crystal & system & method & remark & quadrupole coupling C_Q of ¹⁷O [MHz] \\
\hline
amorphous InGaZnO4 generated with a cooling rate of 3 K/ps & O atom (bonded to 2 In, 1 Ga and 1 Zn; 2.55 Å from the defect) at an O vacancy holding two H (charge 0; as two H on metals; the missing O was bonded to 3 In and 1 Zn; nearest metals Zn at 1.9 Å, In at 2.2 Å, In at 2.2 Å, In at 2.3 Å and Ga at 3.1 Å) & HSE06 on r2SCAN geometries & such values missed their lab check; a learned potential made the glass & -2.08 \\